Computed values

compound  method  remark  result
CuAlO2 (10-10) [P63/mmc]/PbSe (111) [Fm-3m]  r2SCAN+rVV10  -  work of separation 0.31 J/m²; shortest distance across 2.85 Å; interface dipole 0.10 eV
GaN with a Hf0.8Al0.2O1.16N0.5 overlayer  dielectric-dependent PBE0  a learned potential made the glass  computed insulator gap 4.323 eV
Ge with a Lu0.8Nb0.2O1.7 overlayer  r2SCAN with hybrid band edges  a learned potential made the glass; this method failed its lab check  electron barrier 2.109 eV; hole barrier 2.72 eV
CuAl2 (110) [I4/mcm]/RuSe2 (100) [Pa-3]  r2SCAN+rVV10  this method failed a lab check: work of separation  work of separation 2.01 J/m²